First-principles data

Compound & Space group & Theory & Smallest direct gap from eigenvalue self-consistent GW0 [eV] \\
\hline
AlScY$_2$O$_6$ & P4$_2$ & evGW0 from r2SCAN & 7.56 \\
LaYScAlO6 & Pc & evGW0 from r2SCAN & 8.09 \\